* TiCoAl2, thin (11-20)-oriented layer, about 8 Å thick (on the ordered crystal's own axes): PBEsol net moment 0.30 μB/atom
* tetragonal Ti2Sn(0 0 1) surface (space group #139), 9.0 Å film: BEEF-vdW density of states within about 0.2 eV of the Fermi level 2.388 states/eV per atom
* PtPd3Ga4 (space group R3): r²SCAN density of states within about 0.4 eV of the Fermi level 0.250 states/eV per atom
* monoclinic Ti2Pt2S5O3 (space group #8): SevenNet-0 (machine-learned potential) volume 15.6 Å³/atom
* orthorhombic IrPTe (space group #29): r²SCAN mean electron mass 0.61 m_e
* Ga4Si2TeSe (space group I-4): r²SCAN calculated band gap 0.93 eV
* hexagonal TiMnGaC (space group #187), Si substituting for C, 1 in 8: r²SCAN density of states within about 0.4 eV of the Fermi level 0.496 states/eV per atom, largest spin moment on one atom 3.067 μB
* monoclinic Zr4CoNiPt2 (space group #6): MACE-MPA-0 (machine-learned potential) bulk modulus 141 GPa
* rhombohedral BiNiF6 (space group #148), Zn substituting for Ni, 1 in 4: PBEsol+DMFT largest lasting moment of a d shell in the paramagnet 1.753 μB, largest instantaneous moment of a d shell 1.825 μB
* rutile WO2 (space group #136), S substituting for O, 12.5% S: HSE06 (remark: doubtful: the cells may differ in a second way, such as a distortion that only some of them made, so their differences needn't come from the stated change) density of states within about 0.4 eV of the Fermi level 0.193 states/eV per atom
* orthorhombic InGaSb2(1 1 0) surface (space group #26), 15.4 Å film: r²SCAN electron affinity 3.92 eV
* monoclinic Ti3VO6 (space group #6), neutral O-site vacancy (site 5 of 6), 30-atom cell: r²SCAN density of states within about 0.4 eV of the Fermi level 0.330 states/eV per atom, spin polarisation near the Fermi level -19.62 %, net spin moment of the cell 1.293 μB, largest spin moment on one atom 1.523 μB
* hexagonal Mn3Ga: LDA (remark: not the ground state) density of states within about 0.4 eV of the Fermi level 1.255 states/eV per atom, spin polarisation near the Fermi level -4.40 %, largest spin moment on one atom 2.920 μB; vs measured: ordered moment 2.4 μB (D0_19, for Mn)
* PdCo2NiGe2 (space group P3m1), (11-20) surface, 8.0 Å film: HISS net moment 0.60 μB/atom
* cubic Ra2ScPtO6 (space group #225), Ir substituting for Pt, 1 in 4: v2-sregTM largest spin moment on one atom 1.332 μB
* W2CoPt (space group I4/mmm), (100) surface, 7.5 Å film: HSE03+SOC work function 4.57 eV
* orthorhombic Ca2RhPdSn4 (space group #38), Ag substituting for Rh, 1 in 4: HSEsol density of states within about 0.4 eV of the Fermi level 0.297 states/eV per atom
* rhombohedral Sc4Pt2AgZn (space group #166): PBEsol bulk modulus 120 GPa
* monoclinic Sr2NbSbO7 (space group #8): LDA (remark: doubtful: it includes the strain energy of another functional's geometry) energy of formation -2.86 eV/atom
* Zn4SSe3 (space group P3m1), (11-20) surface, 7.9 Å film: PBEsol+D3(BJ) electron affinity 3.59 eV
* orthorhombic Mg14NiSn (space group #38): HISS density of states within about 0.4 eV of the Fermi level 0.315 states/eV per atom
* La2AuCu4Si3 (space group C222), Sb substituting for Si (4-fold site), 1 in 9: r²SCAN substitution energy -0.45 eV
* cubic YbPdBi(1 1 0) surface (space group #216), 9.4 Å film: r²SCAN work function 3.78 eV
* Sr2Pd2Ga, thin (100)-oriented layer, about 10 Å thick (on the ordered crystal's own axes): PBEsol density of states within about 0.2 eV of the Fermi level 0.513 states/eV per atom